Compound & Symmetry & Case & Method & Remark & Theoretical band gap [eV] & expt. \\
\hline
tetragonal Ge5 Si4 Sn1 & I-4m2 & (001)-plane biaxial strain: -3.6% & HSE06 hybrid DFT & - & 0.58 & - \\
cubic O6 Pb1 Sn1 Sr1 Zr1 & F-43m & same cell size and shape as BaSrZrSnO$_{6}$ & r2SCAN meta-GGA & - & 3.70 & - \\
monoclinic Al1 B1 Ga2 N4 & Pm & - & HSE06@PBE & - & 4.03 & - \\
Hf1 S1 Se1 & - & sheet, biaxial in-plane strain ε = +1% & r2SCAN meta-GGA & - & 1.37 & - \\
monoclinic Hf1 Se4 Zr1 & Pc & under biaxial strain of +2% in the (010) plane, other dimensions fixed & HSE06@PBE & - & 1.76 & - \\
trigonal Lu1 O3 Y1 & P3m1 & (0001)-plane biaxial strain: -3% & HSE06@PBE & - & 5.97 & - \\
Mg1 O2 Sn1 & - & sheet, biaxial in-plane strain ε = +2% & HSE06@PBE & doubtful: the k-points may have missed a band edge, or a crossing of bands & 3.12 & - \\
antifluorite Be$_{2}$C & - & under uniaxial strain of +1.5% in the [110] direction & HSE06@PBE & - & 1.80 & - \\
monoclinic Al1 La2 Lu1 O6 & C2/m & under uniaxial strain of -3.6% in the [010] direction & PBE0@PBE & - & 6.65 & - \\
trigonal Mo1 Se2 Te2 W1 & P3m1 & under uniaxial strain of -0.75% in the [11-20] direction & DFT-LDA & - & 0.52 & - \\
VTaSe4 & P-6m2 & +1.6% biaxial strain in the (0001) plane & DFT (PBEsol) & - & 0.00 & - \\
VNbO4 & Pmmm & no spin & DFT (PBE) & - & 0.00 & - \\
trigonal As1 Bi2 Ga1 In2 & P3m1 & 2 GPa & DFT (PBE) & - & 0.00 & - \\
VWC & Pmn21 & - & DFT (PBEsol) & - & 0.00 & - \\
TiO2 & Pnma & +0.75% shear strain between [100] and [001] & HSE06 hybrid DFT & - & 4.75 & unstrained TiO2 (anatase, I41/amd): band gap 3.2 eV (bulk value) \\
cubic SrTiO$_{3}$ & Pm-3m & - & HSEsol & - & 3.22 & band gap 3.2 eV (bulk) \\
WMoTe4 & P-6m2 & - & GW (G0W0@PBE) & - & 1.03 & - \\
orthorhombic Co1 Rb2 Se2 & Ibam & - & DFT (PBEsol) & not the ground state & 0.00 & - \\
monoclinic C1 K4 O6 Si1 & C2 & 8 GPa & PBE+D3(BJ) & - & 3.10 & - \\
rhombohedral Cl2 Cu1 Li1 & R-3m & 9 GPa & PW91 & - & 2.45 & - \\
monoclinic O4 Si1 Ti1 & C2 & same cell size and shape as SnSiO$_{4}$ & PBEsol0 & - & 6.40 & - \\
tetragonal Ge2 O6 Sn1 Ti1 & P4/mmm & - & HSE06 hybrid DFT & - & 2.80 & - \\
hexagonal As1 Ba2 Br2 Cs1 & P-6m2 & (0001)-plane biaxial strain: +1.5% & DFT (PBEsol) & - & 1.08 & - \\
wurtzite BeSe & P63mc & -3% biaxial strain in the (0001) plane & HSE06@PBE & - & 3.61 & unstrained BeSe (F-43m): band gap 4.0 eV \\